Computed values

Task: estimate the r2SCAN meta-GGA result for Sr2PtAgIn4 in Amm2.
Answer: EFG V_zz (Ag) 4.02 ×10²¹ V/m² and EFG asymmetry parameter η at the Ag site 0.26

Q: What does r2SCAN meta-GGA give for Ba2(O2)F2 in C2/m?
A: The EFG V_zz (Ba) is 2.21 ×10²¹ V/m², the EFG asymmetry parameter η at the Ba site is 0.99, the Ba NQCC (absolute value) is 12.6 MHz, the Ba NQR frequency ν_NQR (highest line) is 7.26 MHz, the EFG V_zz (O) is 29.0 ×10²¹ V/m² and the EFG asymmetry parameter η at the O site is 0.01.